Computed values

PBEsol run on Al2O3, slab cut parallel to the (0001) plane, ca. 13 Å thick, outermost aluminum exchanged for gallium finished: mean distance to the nearest neighbour = 1.833 Å, height between the outermost atoms = 11.25 Å, distance from a replaced site to the nearest atom of the rest of the film = 1.760 Å